Calculated properties

formula & space group & case & method & remark & result \\
\hline
NaLiSe & P4/nmm, tetragonal & - & vdW-DF-cx & - & volume 20.5 Å³ per atom \\
Ti$_2$TaZrN$_4$ & I4/mmm, tetragonal & - & hybrid DFT (HSE06) & - & volume 10.3 Å³ per atom \\
CdHgZn2Te4 & Cm & - & GLLB-SC & - & electron effective mass 0.05 electron masses \\
LiSr2AgAs2 & P-6m2 & - & r2SCAN+D4 & - & electron effective mass 0.07 electron masses \\
Au$_2$SiSe$_3$ & Cmc2$_1$, orthorhombic & - & DFT (r2SCAN) & - & formation energy -0.24 eV per atom \\
ordered Cd$_{0.8}$Mg$_{0.2}$S$_{0.6}$Te$_{0.4}$ & R3m, rhombohedral & - & SevenNet-0+D3(BJ) (machine-learned potential) & - & volume 28.1 Å³ per atom \\
Co3Ni & Pm-3m & - & DFT (r2SCAN) & - & magnetic moment 1.56 μB per atom \\
TaPt & Pmma, orthorhombic & - & DFT-PBEsol & - & volume 15.9 Å³ per atom \\
CaGaAlTe4 & P4/nbm & - & DFT (r2SCAN) & doubtful & mean electronic relative permittivity 7.677; long-wavelength refractive index (mean over directions) 2.771 \\
ordered Ga$_{0.8}$Al$_{0.2}$Sb & I-4, tetragonal & - & DFT (LDA) & - & formation energy -0.12 eV per atom \\
TaTiMo2 & C2/m & - & EAM (force field) & - & bulk modulus 199 GPa \\
ZrPt6Si4 & P-6m2 & - & optB88-vdW & - & volume 15.7 Å³ per atom \\
TiIr$_2$ & Cmmm, orthorhombic & - & HISS & - & volume 14.2 Å³ per atom \\
Ga$_5$AlPSb$_5$ & P3m1, trigonal & - & hybrid DFT (HSE06) & - & computed band gap 0.00 eV \\
CuYIn & P63/mmc & - & OFR2 & - & density of states within about 0.2 eV of the Fermi level 0.588 states/eV per atom \\
CsRbCa2As2 & P4mm & - & DFT (r2SCAN) & - & volume 36.3 Å³ per atom \\
CsGeSbBr$_6$ & P312, trigonal & - & HSE06+BSE & - & binding energy of the lowest direct exciton 1.029 eV; energy of the lowest bright exciton 2.779 eV \\
V$_6$RhCo & Pm-3, cubic & - & DFT (r2SCAN) & - & volume 12.9 Å³ per atom \\
ScClIBr & C2, monoclinic & - & PET-MAD-S 1.6+D3(BJ) (machine-learned potential) & - & volume 32.9 Å³ per atom \\
monoclinic BaAgAuF6 & C2 & +6.75% shear strain between [001] and [010] & hybrid DFT (HSE06) & - & lowest optical phonon at the zone centre (negative if imaginary) 36.14 cm⁻¹ \\
Sr$_2$PdPtH$_8$ & C2/m, monoclinic & - & DFT (r2SCAN) & - & static dielectric constant 11.4 \\
SrSWO$_6$ & P3, trigonal & - & DFT-PBEsol & - & elastic constant C13 34.19 GPa; elastic constant C33 51.50 GPa; elastic constant C44 30.54 GPa; Poisson's ratio (Hill average) 0.320; longitudinal speed of sound in a polycrystal 3.841 km/s; transverse speed of sound in a polycrystal 1.977 km/s \\
ordered In$_{0.8}$Ga$_{0.2}$As$_{0.2}$Sb$_{0.8}$ & Imm2, orthorhombic & -1.2% (001) biaxial strain & DFT (r2SCAN) & without LO-TO splitting & highest zone-center phonon 213 cm⁻¹ \\
ordered Hf$_{0.5}$Ti$_{0.5}$SnC$_2$ & P3m1, trigonal & - & vdW-DF-cx & - & volume 15.5 Å³ per atom \\
BaAl$_2$O$_4$ & C2, monoclinic & -2.4% [001] uniaxial strain & DFT (r2SCAN) & without LO-TO splitting & highest zone-center phonon 996 cm⁻¹ \\
Mg$_2$Mn$_5$STe$_6$ & R3m, rhombohedral & using the Mg$_2$Zn$_5$STe$_6$ cell parameters & PET-OMat-S (machine-learned potential) & - & lowest optical phonon at the zone centre (negative if imaginary) 13.35 cm⁻¹ \\
In2Ga2S3Se & P3m1 & at 4.5 GPa & TASK & - & computed band gap 1.90 eV \\
Mg2Sb2O7 & C2/m & - & r2SCAN+D3(BJ)-ATM & - & volume 13.5 Å³ per atom \\
Si$_2$CGe & Fmm2, orthorhombic & -0.8% [001] uniaxial strain & DFT-PBEsol & - & lowest optical phonon at the zone centre (negative if imaginary) 148.3 cm⁻¹ \\
ZrGeO$_4$ & I4$_1$md, tetragonal & using the ZrPbO$_4$ cell parameters & M06-SX & - & computed band gap 3.06 eV \\
InGa4P5 & I-4m2 & - & DFT-PBEsol & - & volume 21.1 Å³ per atom \\
ordered Cd$_{0.5}$Zn$_{0.5}$S$_{0.875}$Se$_{0.125}$ & P3m1, trigonal & - & DFT (r2SCAN) & - & volume 22.7 Å³ per atom \\